Simulation summary

According to PBEsol, In2BSb3 (P-3m1) (-2% (11-20) biaxial strain) has a N(E) within ~0.2 eV of EF of 0.454 states/eV per atom and a mean in-plane stress σ∥ (positive = tensile) of -2.246 GPa.
At the PBEsol level, silver indium telluride (R3m) (-1.6% (11-20) biaxial strain) shows a N(E) within ~0.2 eV of EF of 0.460 states/eV per atom, an average vF of 6.233 10⁵ m/s, an energy relative to the unstrained structure of 1.952 meV atom⁻¹ and a mean in-plane stress σ∥ (positive = tensile) of -0.856 GPa.
At the PBE level, Ni2AgSn (F-43m) shows a N(E) within ~0.2 eV of EF of 0.632 states/eV per atom, an average vF of 5.635 10⁵ m/s, a direction-averaged Drude plasma frequency of 6.085 eV and an orientation-averaged ρλ product of 7.881 10⁻¹⁶ Ω m².
At the PBEsol level, PtCu4 (Immm) (+0.8% biaxial strain in the (001) plane) shows a N(E) within ~0.2 eV of EF of 0.363 states/eV per atom, an energy relative to the unstrained structure of 1.277 meV atom⁻¹ and a mean in-plane stress σ∥ (positive = tensile) of 2.063 GPa.
According to LDA, CoCu3Al3 (R3m) (under biaxial strain of +2.4% in the (0001) plane, other dimensions fixed) has a N(E) within ~0.2 eV of EF of 0.522 states/eV per atom, a spin polarization near EF of -12.03 % and a maximum site-projected spin moment of 0.494 μB.
According to PBE, ditantalum nitride (P-3m1) (-3.6% axial strain in the [0001] direction) has a N(E) within ~0.2 eV of EF of 0.347 states/eV per atom and an average vF of 6.795 10⁵ m/s.
According to LDA, PbTiCSe (P3m1) has a N(E) within ~0.2 eV of EF of 0.411 states/eV per atom and an average vF of 6.045 10⁵ m/s.
At the WC level, Cu3In (P-3m1) (P = 2 GPa) shows a N(E) within ~0.2 eV of EF of 0.305 states/eV per atom and an average vF of 8.421 10⁵ m/s.